- tetragonal ZrTi2 in I4/mmm, No. 139: DFT (PBEsol) average DOS within approximately ±0.2 eV of the Fermi level 1.621 states/eV per atom